Calculated properties

1. h-BN (P63/mmc), interstitial P: DD-RSH-CAM shortest P–B separation, defect charge -3 1.95 Å